Within r²SCAN ΔSCF on r²SCAN+rVV10 geometries, an O atom (in C12H10Co2O6; bonded to C, and to Zr of the surface; O-C 1.15 Å, O-surface Zr 2.55 Å) of reacted dicobalt hexacarbonyl tert-butylacetylene (rearranged) on clean m-ZrO2(-111) (adsorption density 0.75 nm⁻²) (remark: its lab check passed, but had no case like this; other products may be lower; less sure, as electrons probably drifted into a level that the hole pulls down) is found to have an O 1s binding energy (referenced to the vacuum level of the adsorbate-free surface, calibrated to one measured line) of 539.34 eV, an oxygen 1s core-electron binding energy shift (ΔCEBE) from the same level in the substrate of 4.19 eV and a final-state relaxation term in BE(O 1s) − BE(substrate O 1s) of 0.74 eV. Within HSE06 ΔSCF on r²SCAN+rVV10 geometries, a surface O atom (bonded to Si, and to P of the adsorbate; 0.1 Å above the adsorbate-free surface's top heavy atom) beside the adsorbed product of the step O-H* + PO(OMe)3 → O-PO(OMe)2* + MeOH on α-cristobalite SiO2(101) slab with single (Q3) silanols at a coverage of 4.9 nm⁻² (adsorption density 0.61 nm⁻²) (remark: its lab check passed, but had no case like this; the product may have lower forms) is found to have an O 1s binding energy (referenced to the vacuum level of the adsorbate-free surface, calibrated to one measured line) of 538.93 eV and an oxygen 1s core-electron binding energy shift (ΔCEBE) from the same level in the substrate of 0.98 eV. A surface O atom (bonded to 2 Hf, and to Si of the adsorbate; 0.2 Å below the adsorbate-free surface's top heavy atom; one of 2 alike) beside intact adsorbed SiCl4 on clean m-HfO2(001) (adsorption density 0.95 nm⁻²) was studied in r²SCAN ΔSCF on r²SCAN+rVV10 geometries (remark: its lab check passed, but had no case like this; the surface is metastable, as it has a lower form; at best metastable, as a reacted form is lower), where its O 1s binding energy (referenced to the vacuum level of the adsorbate-free surface, calibrated to one measured line) equals 535.78 eV, its oxygen 1s core-electron binding energy shift (ΔCEBE) from the same level in the substrate equals -0.27 eV, its O 1s initial-state shift vs. the substrate line equals -0.41 eV and its final-state relaxation term in BE(O 1s) − BE(substrate O 1s) equals 0.14 eV. Within PBEsol ΔSCF on r²SCAN+rVV10 geometries, a surface O atom (bonded to 2 Al, and to In of the adsorbate; 0.1 Å above the adsorbate-free surface's top heavy atom) beside reacted InMe3 (split into C2H6In (on O) and CH3 (on Al)) on bare amorphous Al2O3 (coverage 0.90 per nm²) (remark: its lab check passed, but had no case like this; one small patch, and a learned potential made the glass; other products may be lower) is found to have an O 1s binding energy (referenced to the vacuum level of the adsorbate-free surface, calibrated to one measured line) of 536.07 eV and an oxygen 1s core-electron binding energy shift (ΔCEBE) from the same level in the substrate of -0.82 eV. An O atom (bonded to Ru; accepting an H bond from N; one of 2 alike) of intact adsorbed RuO4 on TiN(111), with a full layer of NH in the places of the next N (coverage 1.08 per nm²) was studied in RPBE ΔSCF on r²SCAN+rVV10 geometries (remark: its lab check passed, but had no case like this; an idealized termination; a bond of the surface opens), where its O 1s binding energy (referenced to the Fermi level, calibrated to one measured line) equals 529.51 eV. An O atom (bonded to H and Si, and to Ir of the surface) of intact adsorbed SiMe3(OH) on Ir(111) (clean surface) (adsorption density 0.98 nm⁻²) was studied in RPBE ΔSCF on r²SCAN+rVV10 geometries (remark: its lab check passed, but had no case like this), where its O 1s binding energy (referenced to the Fermi level, calibrated to one measured line) equals 532.13 eV. Within r²SCAN ΔSCF on r²SCAN+rVV10 geometries, a surface O atom (bonded to 3 Zn; 2.7 Å below the adsorbate-free surface's top heavy atom) beside intact adsorbed SiMe2(NMe2)2 on fluorinated ZnO(10-10) surface of wurtzite, 11.9 F per nm² (adsorption density 0.75 nm⁻²) (remark: its lab check passed, but had no case like this; the surface is metastable, as it has a lower form; a bond of the surface opens) is found to have an O 1s binding energy (referenced to the vacuum level of the adsorbate-free surface, calibrated to one measured line) of 536.52 eV, an oxygen 1s core-electron binding energy shift (ΔCEBE) from the same level in the substrate of -0.65 eV, an O 1s initial-state shift vs. the substrate line of -0.86 eV and a final-state relaxation term in BE(O 1s) − BE(substrate O 1s) of 0.21 eV. Within r²SCAN ΔSCF on r²SCAN+rVV10 geometries, an O atom (in CH2O; bonded to C, and to 2 Al of the surface) of the adsorbed product of the step OMe* → H2C=O* + H* (earlier: OMe is adsorbed alone) on Al(111) (clean surface) (adsorption density 0.91 nm⁻²) (remark: its lab check passed, but had no case like this; the product may have lower forms) is found to have an O 1s binding energy (referenced to the Fermi level, calibrated to one measured line) of 531.89 eV. A surface O atom (bonded to H, and to Zr of the adsorbate; accepting an H bond from O, donating an H bond to O; 1.5 Å below the adsorbate-free surface's top heavy atom) beside the adsorbed product of the step O-H* + O-Zr(NMe2)3* → (O)2Zr(NMe2)2* + HNMe2 (earlier: Zr(NMe2)4 binds at O-H and loses NMe2 as HNMe2) on amorphous InGaZnO4 with 6.9 OH per nm² (coverage 0.86 per nm²) was studied in HSE06 ΔSCF on r²SCAN+rVV10 geometries (remark: its lab check passed, but had no case like this; one small patch, and a learned potential made the glass; the surface is metastable, as it has a lower form; the product may have lower forms), where its O 1s binding energy (referenced to the vacuum level of the adsorbate-free surface, calibrated to one measured line) equals 535.15 eV and its oxygen 1s core-electron binding energy shift (ΔCEBE) from the same level in the substrate equals 0.61 eV. Within r²SCAN ΔSCF on r²SCAN+rVV10 geometries, a surface O atom (bonded to N of the adsorbate; 2.7 Å above the adsorbate-free surface's top heavy atom) beside reacted NF3 (split into NO (with O from the slab, on La and O) and 3 × F (on La)) on bare hexagonal La2O3(0001) (coverage 0.83 per nm²) (remark: its lab check passed, but had no case like this; other products may be lower; a little less sure, as it converged slowly) is found to have an O 1s binding energy (referenced to the vacuum level of the adsorbate-free surface, calibrated to one measured line) of 537.39 eV. Within r²SCAN ΔSCF on r²SCAN+rVV10 geometries, an O atom (bonded to C and Si, and to 2 W of the surface) of intact adsorbed Si(OEt)4 on W(110) (clean surface) (adsorption density 0.88 nm⁻²) (remark: its lab check passed, but had no case like this; partly dissociated, with a bond stretched by over 18%; at best metastable, as a reacted form is lower) is found to have an O 1s binding energy (referenced to the Fermi level, calibrated to one measured line) of 532.20 eV. An O atom (in C3H9O3Ti; bonded to C and Ti; one of 2 alike) of the adsorbed product of the step O-H* + Ti(OMe)4 → O-Ti(OMe)3* + MeOH on (001)-oriented anatase TiO2 after surface hydroxylation (4.7 × 10¹⁴ terminal OH groups/cm²) (adsorption density 0.78 nm⁻²) was studied in HSE06 ΔSCF on r²SCAN+rVV10 geometries (remark: its lab check passed, but had no case like this; the real surface's full reconstruction is left out; the product may have lower forms), where its O 1s binding energy (referenced to the vacuum level of the adsorbate-free surface, calibrated to one measured line) equals 537.06 eV and its oxygen 1s core-electron binding energy shift (ΔCEBE) from the same level in the substrate equals 1.30 eV.